Computed values

## L12 NbZn3 [Pm-3m]
WC results
c$_{44}$: 99.45 GPa
VRH Poisson's ratio: 0.258
longitudinal acoustic velocity (polycrystalline average): 5.483 km/s
transverse elastic wave velocity in the polycrystal: 3.134 km/s
elastic-constant Debye temperature T$_D$: 424.0 K